DFT results

Formula, Theory, Remark, Result
ZnCr₂O₄(110) [Fd3̄m] covered by Co₂MnAl(110) [Fm3̄m], r2SCAN+rVV10, -, shortest distance across 1.95 Å; interface dipole -0.206 eV
P63/mmc Sm(0001) on P63/mmc WS2(0001), r2SCAN+rVV10 with HSE06 band edges, this method failed a lab check: a barrier's change between two metals on one substrate; 4f levels left out, electron barrier 0.535 eV; hole barrier 0.969 eV
SrTl(110) [Pm3̄m] covered by Cu₆Sn₅(100) [C2/c], r2SCAN+rVV10, -, work of separation 1.46 J/m²; shortest distance across 2.71 Å; contact potential 1.36 eV
GaAs(111)B [F4̄3m] covered by PbBr₂(001) [Pnma], r2SCAN+rVV10, -, work of separation 0.258 J/m²; shortest distance across 2.39 Å; interface dipole -0.0405 eV
Cu₂SiS₃(010) [Cc]/Gd₃NbO₇(100) [Cmcm] interface, r2SCAN+rVV10 with HSE06 band edges, 4f levels left out, valence offset (film less substrate) 2.70 eV; conduction offset (film less substrate) 0.950 eV
LaSeF(0001) [P6₃/mmc] covered by BN(0001) [P6₃/mmc], r2SCAN+rVV10, -, work of separation 0.227 J/m²; shortest distance across 2.74 Å; interface dipole -0.187 eV
monolayer PbI₂ in contact with Os(0001), r2SCAN+rVV10 with HSE06 band edges, "the sheet didn't stay whole; this method failed a lab check: a barrier's change between two contacts, against spectra", hole barrier 2.08 eV
I4/mcm AgAuF4(110) on I-42d AgInS2(110), r2SCAN+rVV10, -, work of separation 0.707 J/m²; shortest distance across 2.27 Å; interface dipole -0.544 eV